DFT results

crystal & method & remark & result \\
\hline
glassy Al₀.₃₉La₀.₃₃Hf₀.₂₁Si₀.₀₇O₁.₀₄N₀.₄ & r²SCAN+rVV10 & a learned potential made the glass & density (d) 5.799 g cm⁻³; Young's modulus 113 GPa; mean cation coordination number 5.35; mean bond length 2.178 angstrom; E_form -2.91 eV atom⁻¹ \\
glassy La₀.₅₅Hf₀.₄₅O₀.₇₉N₀.₆₂ & DFT-r2SCAN & a learned potential made the glass & static relative permittivity ε_r 23.7 \\
glassy Si₄₂S₃₆As₂₂ & DFT-r2SCAN & a learned potential made the glass & static relative permittivity ε_r 8.24 \\
glassy In₀.₄₅Sn₀.₃₅Zn₀.₂O₁.₅₇₅ & r²SCAN+rVV10 & a learned potential made the glass & density (d) 6.587 g cm⁻³; Young's modulus 114 GPa; mean cation coordination number 5.49; mean bond length 2.101 angstrom; E_form -1.74 eV atom⁻¹ \\